r2SCAN+rVV10 predicts that amorphous Ge40S33Te27 (remark: a learned potential made the glass; this method failed its lab check; its conductivities tend to be low) has a κ_AF(100 K) of 0.142 W m-1 K-1, a κ_AF(150 K) of 0.152 W m-1 K-1, a κ_AF(200 K) of 0.157 W m-1 K-1, a κ_AF(250 K) of 0.159 W m-1 K-1, a κ_AF(400 K) of 0.162 W m-1 K-1 and a κ_AF(500 K) of 0.163 W m-1 K-1.